DFT results

- Rb2GeClBr5 (space group I4mm): DFT-HSE06 atomic volume 33.3 Å³/atom
- KFe4F13 (space group I-4): PBE+U atomic volume 12.0 Å³/atom
- C6H6IP (space group P21/m): r2SCAN+D3(BJ) atomic volume 13.4 Å³/atom
- TiNi2Pt (space group P4/mmm), -3% biaxial strain in the (001) plane: N12 atomic volume 12.1 Å³/atom